DFT results

When Hf2 In1 W1 (P4/mmm) is calculated with r2SCAN, the softest optical mode frequency at q = 0 (negative if unstable) is 98.02 cm⁻¹.
We ran HSE06 on Au1 Mg3 Pt2 (P4/mmm) (+0.75% equibiaxial strain in (110)) and found that its softest optical mode frequency at q = 0 (negative if unstable) is 56.16 cm⁻¹.
When Ca2 Pt3 Rh1 (R-3m) is calculated with PET-OMat-S (machine-learned potential), the softest optical mode frequency at q = 0 (negative if unstable) is 78.27 cm⁻¹.
When RaInO6I (P312) is calculated with B3LYP, the softest optical mode frequency at q = 0 (negative if unstable) is 75.15 cm⁻¹.
We ran r2SCAN on Mg3Cd2ZnTe6 (P3m1) and found that its softest optical mode frequency at q = 0 (negative if unstable) is 20.95 cm⁻¹, its directionally averaged lattice thermal conductivity κL at 300 K is 4.616 W m⁻¹ K⁻¹, its in-plane (⊥ c) lattice thermal conductivity at 300 K is 5.401 W m⁻¹ K⁻¹ and its κl,avg (300 K, no isotope scattering) is 4.744 W m⁻¹ K⁻¹.
When Zr2Rh2AsP (P-4m2) is calculated with r2SCAN, the softest optical mode frequency at q = 0 (negative if unstable) is 132.3 cm⁻¹, the mean electronic dielectric constant ε∞ is 15.07 and the n∞ (orientational average) is 3.882.
When C2 Sn2 Ta3 Ti1 (P3m1) is calculated with PBEsol, the softest optical mode frequency at q = 0 (negative if unstable) is 60.55 cm⁻¹, the ρab (phonon-limited, 300 K) is 16.32 μΩ cm, the ρph(300 K) along c is 75.54 μΩ cm, the e-ph coupling constant is 1.098 and the electron mean free path at 300 K is 6.304 nm.
We ran PBEsol on Be4 O3 S1 (Amm2) and found that its softest optical mode frequency at q = 0 (negative if unstable) is 134.6 cm⁻¹, its mean electronic dielectric constant ε∞ is 3.945 and its n∞ (orientational average) is 1.986.
We ran r2SCAN on Sr6Se3TeS2 (C2/m) (on the lattice of Ba6Se3TeS2) and found that its softest optical mode frequency at q = 0 (negative if unstable) is 21.29 cm⁻¹.
When Mg2 S1 Te6 Zn5 (R3m) is calculated with PBEsol, the softest optical mode frequency at q = 0 (negative if unstable) is 19.26 cm⁻¹.
We ran PBEsol on Au1 Ca2 Mg1 (P4/mmm) and found that its softest optical mode frequency at q = 0 (negative if unstable) is 31.27 cm⁻¹.
We ran MACE-MPA-0 (machine-learned potential) on Ir1 Pt1 (Pmma) and found that its softest optical mode frequency at q = 0 (negative if unstable) is 52.09 cm⁻¹.
We ran PBEsol on β-tellurium trioxide (at 2 GPa) and found that its softest optical mode frequency at q = 0 (negative if unstable) is 199.0 cm⁻¹, its directionally averaged lattice thermal conductivity κL at 300 K is 52.71 W m⁻¹ K⁻¹, its in-plane (⊥ c) lattice thermal conductivity at 300 K is 44.88 W m⁻¹ K⁻¹, its c-axis lattice thermal conductivity at 300 K is 68.36 W m⁻¹ K⁻¹ and its κl,avg (300 K, no isotope scattering) is 54.59 W m⁻¹ K⁻¹.
We ran r2SCAN on Ag2 Co3 Ir1 (P2/m) and found that its softest optical mode frequency at q = 0 (negative if unstable) is 51.94 cm⁻¹.
When Al2 B1 Ga1 N4 (I-4) (at 4 GPa) is calculated with PBEsol, the softest optical mode frequency at q = 0 (negative if unstable) is 284.9 cm⁻¹, the directionally averaged lattice thermal conductivity κL at 300 K is 77.96 W m⁻¹ K⁻¹, the in-plane (⊥ c) lattice thermal conductivity at 300 K is 81.22 W m⁻¹ K⁻¹, the c-axis lattice thermal conductivity at 300 K is 71.44 W m⁻¹ K⁻¹ and the κl,avg (300 K, no isotope scattering) is 83.16 W m⁻¹ K⁻¹.
We ran PET-OMAD-S (machine-learned potential) on Rh2 Ti1 (Cmmm) ((001) plane strained biaxially by +1%, remaining dimensions unchanged) and found that its softest optical mode frequency at q = 0 (negative if unstable) is 103.4 cm⁻¹.